Computed values

Cu₂FeMg in P4/nmm by DFT-r2SCAN => volumetric mass density 6.44 g cm⁻³, decomposition energy ΔE_d (compound minus competing phases) 109 meV per atom, cohesion energy 3.53 eV atom⁻¹, electronic DOS g(E_F) 0.42 per eV per atom
HfO in P-62m by DFT-r2SCAN => average volume per atom 12.4 A^3/atom
Li₂B₃H₁₁ in Cmmm by DFT-r2SCAN => enthalpy of formation -0.27 eV atom⁻¹
ZnSiO3 in P63/mmc by DFT-HSE06 => computed minimum direct energy gap 4.56 eV
Zn₄Pd₃Co₂ in P4/nmm by DFT-r2SCAN => computed energy band gap 0.00 eV
In₃YN₄ in P2/m by DFT-r2SCAN => enthalpy of formation -0.36 eV atom⁻¹
Al₄InAs₅ in I-4 by r2SCAN+rVV10 => volumetric mass density 4.19 g cm⁻³, decomposition energy ΔE_d (compound minus competing phases) 1 meV per atom, cohesion energy 3.85 eV atom⁻¹
Cs₂Te in Fm-3m by AFQMC on the volume (with the RPA's size correction and r2SCAN+rVV10's curve) => AFQMC equilibrium volume 57.80 A^3/atom, bulk modulus from auxiliary-field quantum Monte Carlo 12 GPa
ScMnB4 in Pbam by DFT-r2SCAN => shear modulus μ 204 GPa, Young's modulus 468 GPa
InSc₂Ba₃LiAs₂O₅ in I-4m2 by DFT-r2SCAN => bulk modulus B_0 78 GPa
ScAg₃O₃ in P-1 by DFT-r2SCAN => computed minimum direct energy gap 0.29 eV
SnZn₂SiN₄ in I-4 by r2SCAN+rVV10 => enthalpy of formation -0.56 eV atom⁻¹
CoCu2GeAs3 in Imm2 by r2SCAN+rVV10 => volumetric mass density 6.32 g cm⁻³, decomposition energy ΔE_d (compound minus competing phases) 258 meV per atom, cohesion energy 3.70 eV atom⁻¹, electronic DOS g(E_F) 0.36 per eV per atom
MgSe₂ in R-3m by r2SCAN+rVV10 => magnetization M 0.00 μ_B/atom
IrZn4C3 in P-3 by DFT-r2SCAN => enthalpy of formation -0.08 eV atom⁻¹
Ag2Ir2O5 in C2/m by DFT-r2SCAN (remark: the magnetic order is undecided) => magnetization M 0.01 μ_B/atom
Ga₃Se₄ in C2/m by r2SCAN+rVV10 => enthalpy of formation -0.67 eV atom⁻¹
LuGaO in P42/mmc by DFT-r2SCAN => enthalpy of formation -2.19 eV atom⁻¹
CuGe₂O₅ in Pmma by DFT-r2SCAN => magnetization M 0.00 μ_B/atom
TcClF₃ in P-1 by r2SCAN+rVV10 => largest atom-resolved magnetic moment 1.49 μB, μ_0M_s 0.00 T, E(lowest non-FM order) − E(FM) -5.8 meV per magnetic atom
PtCoBaO₄ in R3 by r2SCAN+U => average volume per atom 14.4 A^3/atom
ScNiSe in I4/mmm by r2SCAN+rVV10 => average volume per atom 19.6 A^3/atom
Zr₇B₈N₃ in R-3m by DFT-r2SCAN => magnetization M 0.00 μ_B/atom
Ti₂CaO₄ in Pmmn by r2SCAN+U => volumetric mass density 3.79 g cm⁻³, decomposition energy ΔE_d (compound minus competing phases) 55 meV per atom